Q: What does r2SCAN give for Zr3CP (Cmcm)?
A: The nearest-neighbour Zr–C distance is 2.29 Å and the nearest-neighbour Zr–P distance is 2.65 Å.

Task: estimate the r2SCAN result for K3Ca2TaO6 (C2/m).
Answer: nearest-neighbour Ta–O distance 2.03 Å, nearest-neighbour Ca–O distance 2.37 Å and nearest-neighbour K–O distance 2.65 Å